PdPt$_2$NiV$_2$ (Pmm2, orthorhombic) / vdW-DF-cx / ΔH$_f$ -0.45 eV per atom
BiAlS$_2$ (P2/c, monoclinic) / optB86b-vdW (remark: doubtful: it includes the strain energy of another functional's geometry) / ΔH$_f$ -0.92 eV per atom